At the DFT-HSE06 level, the (1 1 0) face of Y-Sc-Pd compound YScPd2 (space group Fm-3m) (4.8 Å thick film) shows a density of states within about 0.2 eV of the Fermi level of 0.582 states/eV per atom.
According to DFT (LDA), substitutional niobium on the aluminum site (NbAl) in 2H-aluminum nitride (1-in-24 replacement) (remark: doubtful: differences from other cells or methods may come from unequal k-meshes, smearings or other settings) has a largest spin moment on one atom of 1.313 μB.
According to WC, the Nb-Ag compound Nb3Ag (space group Fm-3m) has a density of states within about 0.4 eV of the Fermi level of 0.985 states/eV per atom and an energy of mixing from Nb and Ag in the Im-3m structure of 250.6 meV/atom.
At the DFT-r2SCAN level, ZrTiNb2Ni4Si8 (space group I4mm) shows a calculated band gap of 0.0 eV.